{"compound": "isolated Hf atom on substrate-free single-layer h-BN with a 21.8° misorientation tilt boundary of pentagons and heptagons having homonuclear N-N bonds", "system": "at the transition state for passing through", "method": "r²SCAN+rVV10", "remark": "the highest hop lies on one face, not in the crossing", "E_def of the sheet [eV]": 1.12}